## orthorhombic Hf₅BN₄ (space group Cmcm, no. 63)
DFT (r2SCAN) results
density: 13.45 g/cm³
energy above competing phases: 54 meV/atom
cohesive energy: 7.38 eV/atom
states at Fermi level: 0.29 per eV per atom

## hexagonal Sr₂Pt₃In₄ (space group P6̄2m, no. 189)
DFT (r2SCAN) results
density: 9.49 g/cm³
energy above competing phases: -8 meV/atom
cohesive energy: 4.18 eV/atom
states at Fermi level: 0.42 per eV per atom

## orthorhombic TaW₂B₄ (space group Immm, no. 71)
DFT (r2SCAN) results
density: 14.32 g/cm³
cohesive energy: 7.46 eV/atom
states at Fermi level: 0.29 per eV per atom

## CsCl-type TaMo
r2SCAN+rVV10 results
density: 13.95 g/cm³
energy above competing phases: -8 meV/atom
cohesive energy: 7.37 eV/atom
states at Fermi level: 0.56 per eV per atom

## monoclinic Ba₄PbBi₃O₁₂ (space group C2/m, no. 12)
DFT (r2SCAN) results
density: 7.98 g/cm³
energy above competing phases: 5 meV/atom
cohesive energy: 4.57 eV/atom
states at Fermi level: 0.09 per eV per atom

## tetragonal Hf₂Pd₃Cu (space group P4mm, no. 99)
DFT (r2SCAN) results
density: 12.50 g/cm³
energy above competing phases: -17 meV/atom
cohesive energy: 5.52 eV/atom
states at Fermi level: 0.30 per eV per atom

## CaZnGe (space group P63/mmc)
DFT (r2SCAN) results
density: 4.56 g/cm³
cohesive energy: 3.10 eV/atom
states at Fermi level: 0.096 per eV per atom

## triclinic MnPd₇₂Si₂₃ (space group P1, no. 1)
DFT-PBEsol results
density: 10.19 g/cm³
energy above competing phases: 8 meV/atom
states at Fermi level: 0.22 per eV per atom

## monoclinic Sc₆Fe₈Ga₂B₃₂O (space group Cm, no. 8), no spin
DFT (r2SCAN) results
density: 4.78 g/cm³
cohesive energy: 5.86 eV/atom
states at Fermi level: 0.267 per eV per atom

## PrCrTeO6 (space group P-31c)
r2SCAN+rVV10 results
density: 5.87 g/cm³
energy above competing phases: -15 meV/atom

## monoclinic Mg(BF₄)F (space group C2/c, no. 15)
DFT (r2SCAN) results
density: 2.66 g/cm³
energy above competing phases: 16 meV/atom
cohesive energy: 5.15 eV/atom

## Mg2Ni4C (space group Fd-3m)
DFT (r2SCAN) results
density: 6.22 g/cm³
energy above competing phases: 334 meV/atom
cohesive energy: 4.06 eV/atom
states at Fermi level: 0.70 per eV per atom

## monoclinic Hg₈Cd₇RhO₁₆ (space group C2/m, no. 12)
hybrid DFT (HSE06) results
density: 8.80 g/cm³

## cubic Ta₃Zn₃C (space group Fd3̄m, no. 227)
DFT (r2SCAN) results
density: 12.58 g/cm³
energy above competing phases: -26 meV/atom
cohesive energy: 5.52 eV/atom
states at Fermi level: 0.32 per eV per atom

## trigonal Nb₂NiTe₄ (space group P3̄m1, no. 164)
r2SCAN+rVV10 results
density: 7.71 g/cm³
energy above competing phases: 113 meV/atom
cohesive energy: 4.47 eV/atom
states at Fermi level: 0.52 per eV per atom

## tetragonal Sc₅Si₂Te (space group I4/mcm, no. 140)
r2SCAN+rVV10 results
density: 4.14 g/cm³
energy above competing phases: 43 meV/atom
cohesive energy: 5.01 eV/atom
states at Fermi level: 0.73 per eV per atom

## W54C (space group P4/mmm), no spin
DFT (r2SCAN) results
density: 19.03 g/cm³
cohesive energy: 7.92 eV/atom
states at Fermi level: 0.423 per eV per atom

## orthorhombic CdZn₄Se₄S (space group Imm2, no. 44)
r2SCAN+rVV10 results
density: 5.24 g/cm³
energy above competing phases: 13 meV/atom
cohesive energy: 3.02 eV/atom

## triclinic ErMoO₄Br (space group P1̄, no. 2)
DFT (r2SCAN) results
density: 5.56 g/cm³
energy above competing phases: -21 meV/atom

## hexagonal EuGaGe (space group P6₃/mmc, no. 194)
DFT (r2SCAN) results
density: 7.04 g/cm³
energy above competing phases: -47 meV/atom
cohesive energy: 3.67 eV/atom
states at Fermi level: 0.53 per eV per atom

## tetragonal TiSn₂O₆ (space group P4̄2₁m, no. 113)
DFT (r2SCAN) results
density: 6.10 g/cm³
energy above competing phases: 31 meV/atom
cohesive energy: 5.46 eV/atom

## orthorhombic Sc₂HfS₄ (space group Cmmm, no. 65)
r2SCAN+rVV10 results
density: 4.83 g/cm³
energy above competing phases: 11 meV/atom
cohesive energy: 5.99 eV/atom
states at Fermi level: 0.40 per eV per atom

## orthorhombic Mg₂AsN₃ (space group Imm2, no. 44)
DFT (r2SCAN) results
density: 3.80 g/cm³
energy above competing phases: 89 meV/atom
cohesive energy: 4.01 eV/atom

## monoclinic Co₄OsAl (space group C2/m, no. 12)
DFT (r2SCAN) results
density: 10.46 g/cm³
energy above competing phases: 126 meV/atom
cohesive energy: 5.13 eV/atom
states at Fermi level: 0.65 per eV per atom